Calculated properties

GaInO$_4$Zn (space group P2/m), tungsten-for-indium substitution adjacent to a zinc monovacancy (WIn–VZn), cation-ordered structure, In site coordinated by 6 O, average distance 2.19 Å, total magnetic moment 1 μB for q = +2 and 0 μB for q = +1 by HISS (remark: this method missed its lab check) → (1+/2+) defect level above the top of the valence band 0.97 eV, (1+/2+) defect level below the bottom of the conduction band 3.07 eV
zinc-blende Si$_{0.5}$Ge$_{0.5}$ (space group F$\bar{4}$3m), nickel-for-silicon substitution (NiSi), an ordered alloy, charge +1, spin 1/2, about C3v symmetry, nucleus: Si with 4 Ge at 2.39 to 2.41 Å, 3.94 Å from the atom with the most spin, mean of 3 alike by r2SCAN on HSE06 geometries (remark: sensitive to the k-mesh; the isotropic part lacks core polarization) → A$_{iso}$(²⁹Si) -23.2 MHz, ²⁹Si anisotropic HFCC A$_{aniso}$ (A∥ = A$_{iso}$ + 2A_aniso) -4.69 MHz
H/Si(100)-(2×1) with H-Si-Si-H dimers, etch step (*Si)2(*SiH)Si• + F2(g) → (*Si)2(*SiH)SiF + F(g) (the dangling bond taking F from F2), 1.18 nm² slab model by r2SCAN+rVV10 (remark: this method missed its lab check on barriers; no saddle was found; semilocal DFT tends to lower or remove radicals' barriers) → E$_{act}$ (measured from the beginning of the reaction pathway) 0.00 eV
AlH(CH$_3$)$_2$ on CH$_3$-covered, Al-terminated Al$_3$Ta(110) (CH$_3$ coverage 8.6 nm⁻²), lateral cell area: 1.4 nm² by optB88-vdW//rev-vdW-DF2 (remark: the same calculation in rev-vdW-DF2 missed its lab check on clean surfaces; an adsorbed state may be short-lived; the layer has a lower arrangement that the search missed; it binds differently on the clean surface) → E$_{ads}$ − E$_{ads}$(clean surface), positive if weaker 1.03 eV
gaseous SiH3(NMe2), name: (dimethylamino)silane by G0W0@ωB97X-D3(BJ)//ωB97X-D3(BJ) → IE of occupied level 1, numbered from the top with degenerate levels merged 8.9 eV, IE of occupied level 2, numbered from the top with degenerate levels merged 12.4 eV, IE of occupied level 3, numbered from the top with degenerate levels merged 12.7 eV, IE of occupied level 4, numbered from the top with degenerate levels merged 13.4 eV, IE of occupied level 5, numbered from the top with degenerate levels merged 14.1 eV, IE of occupied level 6, numbered from the top with degenerate levels merged 15.6 eV
loss of one F atom from adsorbed MoOF$_4$ to the Mo(110) surface, leaving MoOF$_3$* and F*, at an oxygen precoverage of 10.7 atoms per nm², lateral cell area: 1.12 nm² by harmonic transition-state theory on RPBE//rev-vdW-DF2 (remark: the layer rearranges into a higher form than its reference, and a lower one may exist; the layer has a lower arrangement that the search missed) → log10 of the reverse rate coefficient in s⁻¹ per surface site at 300 °C, for unit coverages of the reacting species 6.1
gaseous Se(NH2)(NEt2), name: amido(diethylamido)selenium by binary-encounter-Bethe (BEB) theory on Hartree-Fock orbitals with an ωB97M-V threshold (remark: not checked against measurements) → electron impact energy at maximum σ$_{ion}$ 74 eV
amorphous In-Ga-Zn oxide (In:Ga:Zn = 3:1:2), Zn atom (bonded to 4 O; 3.25 Å from the defect) at an O vacancy holding one H (charge -1; as H on metal; the missing O was bonded to 3 In and 1 Ga; nearest metals In at 2.0 Å, Ga at 2.1 Å, In at 2.2 Å, In at 2.2 Å and Zn at 3.3 Å) by LAK on r2SCAN geometries (remark: such values missed their lab check; a learned potential made the glass; it may ionize in a larger cell; metals trap two of the electrons, and in HSE06 such forms are almost never as stable as charge +1) → electric quadrupole interaction constant C_Q(⁶⁷Zn) 10.0 MHz
C-type O$_3$Y$_2$, aluminum-for-yttrium substitution (AlY), charge +1, spin 1/2, on the Y site with 6 O at a mean 2.28 Å, about C1 symmetry, nucleus: O with 4 Y at 2.23 to 2.36 Å, 2.76 Å from the atom with the most spin by r2SCAN on HSE06 geometries (remark: in a test radical the isotropic part was over 25% off the all-electron value) → ¹⁷O isotropic hyperfine coupling constant -17.3 MHz, uniaxial hyperfine constant b of the oxygen-17 nucleus (A∥ = a + 2b) -14.7 MHz
corundum (Al$_2$O$_3$), carbon-for-aluminum substitution adjacent to a fluorine-for-oxygen substitution (CAl–FO), charge +3, C1 symmetry, local vibrational mode: the 2nd highest of 3 by PBEsol at r2SCAN's lattice (remark: its lab check passed, but had no case like this) → vibrational frequency in the harmonic approximation 1380 1/cm
NTa (space group P$\bar{6}$2m), zinc-for-nitrogen substitution (ZnN), Δμ$_i$ ≤ 0 and vacancy E$_f$ ≥ 0 as the only bounds on the rich limits, no limits from other compounds by RPBE on r2SCAN geometries (remark: not checked against measurements; may not be converged with the cell's size) → Zn impurity formation energy in the Ta-rich limit, referenced to bulk Zn 5.35 eV, Zn impurity formation energy in the N-rich limit, referenced to bulk Zn 7.31 eV
bare InP(110), band of the antisymmetric Mo-O stretch of O bonded to In and Mo (one mode per cell) at the reacting site after the step MoO2Cl2 → MoO2Cl* + Cl*, 1.5 nm² cell by DFT-PBEsol (remark: the product may have lower forms) → d$_{avg}$ of the bonds involved in the stretching mode 1.724 Å
MoSi$_2$ (space group I4/mmm), vacancy-mediated migration of niobium, replacing molybdenum, with a molybdenum-site vacancy as its partner by PBEsol on r2SCAN geometries (remark: the same calculation in r2SCAN missed its lab check; may not be converged with the cell's size; a structure wasn't relaxed in its final electronic state; an upper bound) → Q at fixed vacancy concentration 6.20 eV
clean AlN(10$\bar{1}$0) surface, surface Al atom (bonded to 3 N, and to O of the adsorbate; level with the adsorbate-free surface's top heavy atom; Al-N 1.78 to 1.90 Å, Al-adsorbate O 1.87 Å; one of 2 alike) beside reacted dicobalt hexacarbonyl tert-butylacetylene (rearranged), adsorption density 0.59 nm⁻² by r2SCAN ΔSCF on r2SCAN+rVV10 geometries (remark: its lab check passed, but had no case like this; its calibration, in a metal, may not carry over; other products may be lower) → BE(Al 2p3/2) relative to E$_{vac}$ of the surface prior to adsorption (single-line experimental calibration) 77.81 eV
bare tetragonal SrTiO3(001), TiO2-ended, ordered monolayer of the sulfonic acid C6H6O3S (R-SO3H → RSO3* + H*, R = phenyl, H* on a surface anion) by rev-vdW-DF2 (remark: not checked against measurements; a small difference, which magnifies errors) → differential reaction energy per molecule from 2.20 to 3.30 molecules/nm² (negative = favorable) -2.9 eV, differential reaction energy per molecule from 3.30 to 4.95 molecules/nm² (negative = favorable) -0.6 eV
polar orthorhombic Hf$_{0.5}$Zr$_{0.5}$O$_2$ (space group 29) with cation-site Sr at 3.12% and compensating O vacancies on 1.56% of the O sublattice, (111) thin film, in-plane biaxial strain -2%, one Zr$_{16}$Hf$_{15}$SrO$_{63}$ quasirandom supercell, homogeneous ferroelectric switching along the Pbcm path in which O²⁻ penetrates the cation planes by r2SCAN+rVV10 (remark: not checked against measurements) → energy barrier to polarisation reversal, ΔE$_b$ 130.3 meV per formula unit, energy difference between the reversed and initial states at fixed dopant positions -0.8 meV per formula unit, switched charge density along c divided by two (P$_s$) 63.2 μC/cm², spontaneous polarization in the film thickness direction 37.7 μC/cm²
amorphous phase of In-Ga-Zn-O with 1:3:2 cation stoichiometry, O atom (of a hydroxyl; neighbours Zn at 2.08 Å (which has 4 O), Zn at 2.08 Å (4 O), In at 2.17 Å (6 O); H at 0.987 Å; 0.99 Å from the defect) at interstitial H (charge +1; as a hydroxyl; nearest metals Zn at 2.5 Å, Zn at 2.5 Å, In at 2.6 Å, In at 2.7 Å and In at 2.8 Å) by r2SCAN ΔSCF (remark: a learned potential made the glass; without the cell's charged background, about 0.2 eV higher per unit of positive charge) → XPS chemical shift ΔE$_b$ of the O 1s level relative to its mean in the defect-free film 1.65 eV
wurtzite GaN (space group P6$_3$mc), manganese-for-gallium substitution adjacent to a fluorine interstitial (Mn$_{\mathrm{Ga}}$–F$_{\mathrm{i}}$), charge +1, spin 1, about Cs symmetry, nucleus: Mn with 1 F at 1.85 Å and 4 N at 1.87 to 1.91 Å, part of the defect and with the most spin by DFT-HSE06 (remark: may be spin-contaminated) → spin density integrated over the atom's Voronoi cell 2.758 electrons, s-projected spin magnetization within the atom's PAW sphere 0.024 electrons, p contribution to the site's PAW-sphere spin magnetisation -0.008 electrons, integrated d spin density inside the atomic PAW sphere 2.714 electrons
the gas-phase protolysis Ti(CH3O)Cl3 + CH3OH → Ti(CH3O)2Cl2 + HCl by ωB97X-D3(BJ) → entropy of activation at 298 K and 1 bar (singlet pathway, from separated reactants) -159.7 J/(mol K), zero-point vibrational energy contribution to the enthalpy of activation from separated reactants along the singlet path -9.5 kJ/mol
HCOOH adsorbed on hydroxylated monoclinic HfO2(001), with 7.6 bridging OH per nm², coverage 0.95 per nm², intact by ωB97M-V//r2SCAN+rVV10 (remark: not checked against measurements; at best metastable, as a reacted form is lower in r2SCAN+rVV10) → adsorption energy, defined as E(adsorbate/surface) − E(surface) − E(free adsorbate) -1.21 eV
4H-CSi, magnesium-for-silicon substitution (MgSi), 4H polytype, charge 0, C3v symmetry, local vibrational mode: the 2nd highest of 3, mostly of atoms other than the defect's Mg, 2-fold degenerate, in a phonon gap by DFT-r2SCAN → fraction of the mode's kinetic energy on a nearby Si atom (4th largest contribution among 4 such atoms) 0.03
CoSi (space group P2$_1$3), freestanding 0.62 nm (110) film, N = 12 layers, Si-terminated both sides, cleaved 0.58 Å above the next mixed Co/Si layer, Cl coverage 3.7 nm⁻² (ordered, top face only) by DFT-r2SCAN (remark: magnetic here, unlike the bulk, perhaps spuriously; functionals differ widely on its moments) → highest atom-resolved magnetic moment 1.04 Bohr magnetons, min. on-site moment μ$_{min}$ (negative if antiparallel to μ$_{max}$) -0.03 Bohr magnetons, signed sum of atomic magnetic moments in the 17-atom cell 3.57 Bohr magnetons
the gas-phase dissociative ionization e⁻ + SbCl2(OSiMe3) → SbCl(OSiMe3)⁺ + Cl + 2 e⁻ by r2SCAN-D4//ωB97X-D3(BJ) (remark: not checked against measurements) → thermochemical threshold at 0 K 10.96 eV
adsorbate-free Pt(111), reaction O2 → O* + O* (dissociative adsorption), lateral cell area of 1.07 nm² by transition-state theory on r2SCAN+rVV10 (remark: this method missed its lab check on barriers; its electronic state is in doubt) → common logarithm of the barrier-crossing frequency per free site, in s⁻¹, from the gas at 1 Torr and 200 °C 4.9, common logarithm of the barrier-crossing frequency per free site, in s⁻¹, from the gas at 1 Torr and 300 °C 4.4, common logarithm of the barrier-crossing frequency per free site, in s⁻¹, from the gas at 1 Torr and 400 °C 4.1, log10 k (s⁻¹) for barrier crossing from the adsorbed state, 100 °C 7.0, log10 k (s⁻¹) for barrier crossing from the adsorbed state, 200 °C 8.4, log10 k (s⁻¹) for barrier crossing from the adsorbed state, 300 °C 9.3
H_i near the a-HfO$_2$/1L-WS$_2$ interface, 0.4 Å into the monolayer WS2 from interface 2, bonded to 1 O at charge +1, bonded to 1 Hf at charge -1, Fermi level at the VBM of monolayer WS2, against H2 molecules by HSE06+D3(BJ) (remark: one site in one model; not checked against measurements) → formation energy (q = 0) 1.83 eV, formation energy (q = -1) 3.01 eV
baddeleyite (O$_2$Zr), chlorine-for-oxygen substitution adjacent to a gallium-for-zirconium substitution (ClO–GaZr), charge -1, spin 1/2, on the O site with 3 Zr at a mean 2.09 Å, about C1 symmetry, nucleus: Zr with 7 O at 2.05 to 2.30 Å, 3.29 Å from the atom with the most spin by r2SCAN on HSE06 geometries (remark: not checked against measurements; this charge is never the stable one) → ⁹¹Zr quadrupole coupling constant C$_Q$ -21.6 MHz
amorphous Ru50Zr50 by DFT-r2SCAN (remark: not checked against measurements; a learned potential made the glass) → density 8.82 g/cm³, rough bulk modulus 170 GPa
t-Hf$_{0.25}$Zr$_{0.75}$O$_2$:La (P42/nmc) with 12.5% La on the cation sublattice and 3.12% charge-compensating V_O on the O sublattice, fully relaxed, single Zr$_{21}$Hf$_7$La$_4$O$_{62}$ SQS by HSE06 on r2SCAN+rVV10 geometries (remark: the same calculation in r2SCAN+rVV10 missed its lab check; the polar phase is strongly distorted; the tetragonal cell is distorted, and is tetragonal only on average) → energy relative to the polar orthorhombic Pca2_1 phase -27.9 meV per formula unit
antipolar orthorhombic (Pbca) HfO2 with Sc on 3.12% of the cation sites and V on 3.12% of the cation sites, stress-free, one quasi-random Hf30ScVO64 cell by DFT (LDA) (remark: not checked against measurements) → smallest of the three pseudocubic lattice parameters 4.935 Å, middle pseudocubic lattice parameter 4.992 Å, longest cell edge in the pseudocubic setting 5.165 Å
H/Ge(100)-(2×1) (1 H on each dimer atom), ordered monolayer of the alkene C13H27N (Ge-H* + R-CH=CH2 → Ge-CH2CH2R*, R = 11-aminoundecyl), 3.13 × 10¹⁴ molecules/cm², 1 per cell by BEEF-vdW on rev-vdW-DF2 geometries (remark: this kind of calculation missed its lab check; such changes were mostly too negative) → work function change upon coating (vacuum level shift, no band bending) -1.31 eV
gaseous Mo(CO)5(N2), name: pentacarbonyl(dinitrogen)molybdenum by binary-encounter-Bethe (BEB) theory on G0W0 levels//ωB97X-D3(BJ) (remark: not checked against measurements) → Maxwell-averaged electron ionisation rate coefficient ⟨σv⟩ at T$_e$ = 2 eV 9.9e-16 m³/s, Maxwell-averaged electron ionisation rate coefficient ⟨σv⟩ at T$_e$ = 3 eV 5.8e-15 m³/s, Maxwell-averaged electron ionisation rate coefficient ⟨σv⟩ at T$_e$ = 5 eV 3.1e-14 m³/s, Maxwell-averaged electron ionisation rate coefficient ⟨σv⟩ at T$_e$ = 10 eV 1.5e-13 m³/s
adsorbate-free Cu(100), Cl atom (bonded to 4 Cu of the surface) of reacted Si2Cl6 (split into Cl5Si2 (on Cu) and Cl (on Cu)), adsorption density 0.99 nm⁻² by RPBE ΔSCF on r2SCAN+rVV10 geometries (remark: not checked against measurements; other products may be lower) → BE(Cl 2p3/2) + Φ(adsorbate-free surface) − BE(Cl 2p3/2, Cl bonded to Si in Si$_2$Cl$_6$ gas) -3.25 eV